Compound & Symmetry & Theory & Enthalpy of formation [eV per atom] \\
\hline
ZnAg3Zr4Bi4 & I4mm & DFT-PBEsol & -0.22 \\